Calculations on AlHgS2 (Amm2, orthorhombic) with a fit to the RPA's screening (on r2SCAN's bands) yield an inverse range of the screening of 1.20 Å⁻¹.